When F6MgSn in Fm-3m is calculated with r2SCAN meta-GGA, the cell parameter a is 7.869 Å, the calculated density is 3.503 g/cc and the avg. NN distance rNN is 1.965 Å.